Calculated properties

Compound & Case & Functional & m$_h$* (harmonic average over directions) [m₀] \\
\hline
BiSbSe$_2$Te & 2D sheet & GGA-PBEsol & 0.636 \\